First-principles data

Formula & Space group & System & Method & Remark & Result \\
\hline
Ge1 O4 Sn1 & Pmn21 & (100) slab, slab thickness = 9.3 Å & SCAN & doubtful: it includes the strain energy of another functional's geometry & surface energy per unit area 1.98 J/m² \\
As1 Cd1 P1 Sn1 & R3m & (11-20) slab, slab thickness = 8.5 Å & DFT (PBEsol) & - & surface energy per unit area 0.43 J/m² \\
S5 Se3 Sn4 & Pm & - & LAK & doubtful & conduction-band effective mass 0.37 m_0 \\
Al1 Ga1 Sr1 & - & film with its surfaces parallel to the (11-20) planes, ~11 Å thick, outermost Al replaced by Cd & DFT (PBE) & - & work function φ 3.65 eV \\